Computed values

## hexagonal Ca<sub>3</sub>Ag<sub>3</sub>SiP<sub>2</sub> in No. 189
r²SCAN results
mean Bader charge (Ca): 1.40 e
mean Bader charge (Ag): -0.24 e
mean Bader charge (Si): -0.58 e
mean Bader charge (P): -1.46 e

## Nb3Te4 in P63/m
r2SCAN+rVV10 results
mean Bader charge (Nb): 0.98 e
mean Bader charge (Te): -0.74 e

## Mg2Pd4Pt2P in I4/mmm
r²SCAN results
mean Bader charge (Mg): 1.64 e
mean Bader charge (Pd): -0.46 e
mean Bader charge (Pt): -0.93 e
mean Bader charge (P): 0.45 e

## tetragonal Ba<sub>2</sub>Ti<sub>2</sub>Fe<sub>2</sub>As<sub>4</sub>O in No. 139
r²SCAN results
mean Bader charge (Ba): 1.35 e
mean Bader charge (Ti): 1.56 e
mean Bader charge (Fe): 0.52 e
mean Bader charge (As): -1.37 e
mean Bader charge (O): -1.39 e